First-principles data

In$_6$SnTe$_{10}$ [R$\bar{3}$m], at the lattice parameters of SnSb$_6$Te$_{10}$ by SG4 → calculated band gap 0.00 eV